First-principles data

According to r²SCAN+D4, Y2Hg9Ge4F24 (P-1, No. 2) (wavelength: 633, thickness: 10) has a least plasma energy over polarisations of 0.00 eV, a ratio of the second-greatest to the greatest of the three principal plasma energies of 0.99, a width of the clear window above the lowest plasmon of 3.66 eV, a reflectance at 633 nm of 46 %, a plasmonic quality −ε1/ε2 at 633 nm of 1.47 and a lightness L* of 72.

At the r²SCAN+U level, Ti2O3 (C2/c, No. 15) shows a largest atomic moment of 0.63 μB, a magnetisation of 0.00 T and a lead of parallel spins over the best other order of -40 meV per magnetic atom.

According to r²SCAN+U, RaCr2VO6 (Cmc21, No. 36) has a density of 5.47 g/cm³ and an energy above competing phases of 74 meV/atom.

According to r²SCAN's bands fitted to HSE06's (with spin-orbit coupling), LiTlTe2 (I-42d, No. 122) (temperature: 600, bands: hse06, carriers: holes, doping: 19) has a band gap of the bands used, in HSE06 with spin-orbit coupling of 1.08 eV.

According to r²SCAN, GdMnNi2Cu2 (Cmmm) has a shear modulus of 61 GPa and a Young's modulus of 157 GPa.

At the r²SCANh level, LaBiTc2O10 (P1, No. 1) shows a theoretical band gap of 3.19 eV.

At the HSE06 level, wurtzite CdS (P63mc, No. 186) (temperature: 300) shows a lattice thermal conductivity in its best direction at 300 K by the Boltzmann equation in HSE06 of 17.76 W/(m K), a mean lattice thermal conductivity with one isotope of each element at 300 K by the Boltzmann equation in HSE06 of 17.54 W/(m K), a share of the heat-carrying phonons' scattering that is by four-phonon collisions at 300 K by the Boltzmann equation in HSE06 of 30.3 %, a free path beyond which half of the heat is carried at 300 K by the Boltzmann equation in HSE06 of 197.5 nm, a lattice thermal conductivity along a at 300 K by the Boltzmann equation in HSE06 of 16.23 W/(m K) and a lattice thermal conductivity along b at 300 K by the Boltzmann equation in HSE06 of 16.23 W/(m K). In experiments on it, the thermal conductivity is 14 W/(m K) (greenockite, in the basal plane).

According to r²SCAN+rVV10, at 300 K with vibrations, RbK2Na9Bi4 (P4/mmm, No. 123) has a volume at 300 K with vibrations by r2SCAN of 30.74 Å³ per atom.

According to r²SCAN, Li19Cu2Zn3Si8 (R3m, No. 160) has a formation energy of -0.28 eV per atom.

At the PBEsol level, Sc7MoN8 (Cmmm) shows a net magnetic moment of 0.00 μB per atom.

According to r²SCAN+rVV10, the (01-15) Sb3AsO6 surface (R-3m, No. 166) has a surface energy of 0.29 J/m².

According to AMSET without the carriers' screening of phonons (r²SCAN's bands fitted to HSE06's, with spin-orbit coupling), ScInO3 (R-3) has a share of polar phonons in the pure crystal's scattering of electrons at 900 K of 99 %, a ratio of the best axis's peak power factor with electrons at 900 K by AMSET to the worst axis's at that doping of 1.4, a peak power factor with electrons at 900 K by AMSET along the best axis of 2.9 μW/(cm K²), a conductivity with 10¹⁹ electrons per cm³ at 900 K by AMSET of 13 S/cm and a mobility with 10¹⁹ electrons per cm³ at 900 K by AMSET of 8 cm²/(V s).

According to r²SCAN, Sc5As4Se (I4/m, No. 87) (spin-orbit: if heavy) has a phonon-limited resistivity at 300 K along the best direction in r2SCAN, with any correction for spin-orbit coupling of 16.22 μΩ cm, a ratio of the highest to the lowest resistivity by direction in r2SCAN, with any correction for spin-orbit coupling of 1.05, a phonon-limited resistivity at 77 K by Ziman's formula in r2SCAN, with any correction for spin-orbit coupling of 1.66 μΩ cm, a rise of the phonon-limited resistivity with temperature at 300 K in r2SCAN, with any correction for spin-orbit coupling of 0.389 % per K, a Drude lifetime of the electrons at 300 K in r2SCAN, with any correction for spin-orbit coupling of 23.8 fs and a plasma energy in r2SCAN, with any correction for spin-orbit coupling of 3.50 eV.

According to r²SCAN, MgB12 (Fm-3m, No. 225) has a density of 2.50 g/cm³ and a cohesive energy of 5.86 eV/atom. When MgB12 (phase not stated) is measured, the density is 2.44 g/cm³ (pycnometry).

At the a learned potential, Reuss's bound at 300 K, on a structure that the potential relaxed and DFT didn't level, ScGa3S6 (P-31c, No. 163) shows a Reuss bulk modulus at 300 K by a learned potential of 14.8 GPa.

According to r²SCAN, Reuss's bound at 300 K, RhTiSbO6 (P42nm, No. 102) has a Reuss bulk modulus at 300 K by r2SCAN of 218.8 GPa.